| Compound | Symmetry | Case | Theory | Lowest zone-centre optic mode frequency (negative when imaginary) [1/cm] |
|---|---|---|---|---|
| SrPb3O4 | I4mm | - | DFT-HSE06 | 55.82 |
| Ta3Sb2 | R-3m | - | DFT-r2SCAN | 41.32 |
| SnSi2Ge3 | Cm | -2% biaxial strain in the (001) plane | PET-OMAD-S (machine-learned potential) | 59.72 |
| TiNbVW | F-43m | at 1.5 GPa | MACE-MPA-0 (machine-learned potential) | 155.6 |